Calculated properties

When cleavage by OH⁻ in water of the Si–N bond of a corner Si(NH₂)-NH unit in the silicon nitride cage cluster Si₄(NH)₆ with its remaining corners capped by H (3 further explicit waters, etchant at 1 mol/L, associative path) is calculated with ωB97M-V/SMD//B3LYP-D4 (remark: this method missed its lab check), the Gibbs energy of the reactant complex relative to the separated reactants (25 °C) is 27.5 kJ/mol, the Gibbs energy of the first transition state relative to the separated reactants (Si-O forms, 25 °C) is 51.0 kJ/mol, the Gibbs energy of the intermediate relative to the separated reactants (adduct, 25 °C) is 24.5 kJ/mol, the Gibbs energy of the second transition state relative to the separated reactants (Si-N breaks and H transfer, 25 °C) is 37.6 kJ/mol and the Gibbs energy of the product complex relative to the separated reactants (25 °C) is -91.5 kJ/mol.

When the reaction [C5H14NSi]* + HfCl4 → Cl* + [C5H14NSi]HfCl3* at a full inhibitor layer of (dimethylamino)trimethylsilane (bound by SiMe3(NMe2) → SiC5H14N* + ½ H2; 1.8 per nm²) on bare Pt(111) surface (1.67 nm² cell) is calculated with rev-vdW-DF2//r²SCAN+rVV10 (remark: not checked against measurements; the top may be a constrained point on the way into the layer), the transition-state energy (relative to the separated reactants) is -0.08 eV.

We ran r²SCAN ΔSCF on r²SCAN+rVV10 geometries on a C atom (bonded to 3 H and Si; one of 3 alike) of intact adsorbed SiMe3(NMe2) on clean (110) surface of GaAs (coverage 0.74 per nm²) (remark: not checked against measurements) and found that its core-level C 1s binding-energy shift (relative to C bonded to 3 H and Si in gaseous SiMe3(NMe2)) is -0.12 eV, its initial-state part of the C 1s shift (relative to C bonded to 3 H and Si in gaseous SiMe3(NMe2)) is 1.23 eV and its final-state (screening) part of the C 1s shift (relative to C bonded to 3 H and Si in gaseous SiMe3(NMe2)) is -1.35 eV.

We ran transition-state theory on PBE0-D3(BJ) on the gas-phase reaction Co(MeCp)2 + H2 → Co(MeCp)H + MeCpH (remark: not checked against measurements; the saddle lies below the separated products; a ground state's spin is unsure; the products need a change of spin; oxidative addition wasn't searched) and found that its log10 of the rate per molecule in s⁻¹ under 100 Pa of the co-reactant (200 °C) is -10.3, its log10 of the rate per molecule in s⁻¹ under 100 Pa of the co-reactant (300 °C) is -7.8 and its log10 of the rate per molecule in s⁻¹ under 100 Pa of the co-reactant (400 °C) is -6.1.

We ran rev-vdW-DF2 on CH₃C(O)O/Mo(110) and found that its shortest bond from adsorbate C to surface Mo is 2.27 Å, its shortest bond from adsorbate O to surface Mo is 2.14 Å, its C-H bond length within the adsorbate is 1.10 Å, its C-C bond length within the adsorbate is 1.50 Å and its longest C-O bond length within the adsorbate is 1.38 Å.

When bis(ethylcyclopentadienyl)ruthenium adsorbed on a full inhibitor layer of butyl(dimethylamino)dimethylsilane (bound by SiMe2(nBu)(NMe2) + H* → SiC6H15* + C2H7N; 2.1 per nm²), less one molecule per cell, on a-SiO₂ with a surface OH coverage of 4.1 per nm² (1.45 nm² cell) is calculated with rev-vdW-DF2//r²SCAN+rVV10 (remark: not checked against measurements; one patch of a glass that a learned potential made; the slab has a lower form), the molecular adsorption energy (negative if bound) is -1.00 eV.

We ran r²SCAN+rVV10 on SiCl₄(ads) on clean Ir(111) (coverage 0.98 per nm², intact) (remark: at best metastable, as a reacted form is lower in r2SCAN+rVV10) and found that its deformation energy of the surface is 0.19 eV, its deformation energy of the adsorbate is 3.92 eV, its interaction energy of the deformed adsorbate and surface is -5.18 eV, its nonlocal dispersion term of the adsorption energy is -0.73 eV, its zero-point energy change on adsorption is -0.02 eV and its highest harmonic wavenumber of the adsorbate is 549 cm-1.

When the gas-phase proton-transfer reaction NbBr₅ + HI → NbBr₄I + HBr is calculated with r²SCAN-D4//ωB97X-D3(BJ) (remark: the same calculation in ωB97M-V missed its lab check on activation energies), the activation enthalpy at 298 K (from separated reactants, singlet path) is 13.5 kJ/mol.